We ran r²SCAN on orthorhombic InZn$_5$Rh$_6$ (#71) and found that its nearest-neighbour bond length d(Rh–Zn) is 2.58 Å and its nearest-neighbour bond length d(Rh–In) is 2.66 Å.

When orthorhombic PtPd$_2$Sr$_2$ (#71) is calculated with r²SCAN, the nearest-neighbour bond length d(Pd–Pt) is 2.71 Å and the nearest-neighbour bond length d(Sr–Pd) is 3.06 Å.

We ran r²SCAN on tetragonal Ni$_2$GdGeSi (#107) and found that its nearest-neighbour bond length d(Ni–Si) is 2.28 Å, its nearest-neighbour bond length d(Ni–Ge) is 2.36 Å and its nearest-neighbour bond length d(Gd–Ge) is 3.09 Å.

When monoclinic Ac$_4$B$_4$Br$_5$ (#12) is calculated with r2SCAN+rVV10, the B–B nearest-neighbor distance is 1.61 Å, the nearest-neighbour bond length d(Ac–B) is 2.75 Å and the nearest-neighbour bond length d(Ac–Br) is 3.16 Å.

We ran r²SCAN on monoclinic Al$_2$AuHf$_2$ (#12) and found that its nearest-neighbour bond length d(Au–Al) is 2.49 Å and its nearest-neighbour bond length d(Hf–Al) is 2.81 Å.

When hexagonal Cr$_2$VB$_6$ (#191) is calculated with r²SCAN, the B–B nearest-neighbor distance is 1.71 Å, the nearest-neighbour bond length d(Cr–B) is 2.30 Å and the nearest-neighbour bond length d(V–B) is 2.30 Å.

We ran r²SCAN on trigonal Sc$_4$CNS$_2$ (#164) and found that its nearest-neighbour bond length d(Sc–N) is 2.30 Å, its nearest-neighbour bond length d(Sc–C) is 2.31 Å and its nearest-neighbour bond length d(Sc–S) is 2.60 Å.

We ran r²SCAN on tetragonal Ga$_3$Ni$_4$Ti (#123) and found that its nearest-neighbour bond length d(Ni–Ga) is 2.50 Å and its nearest-neighbour bond length d(Ti–Ni) is 2.52 Å.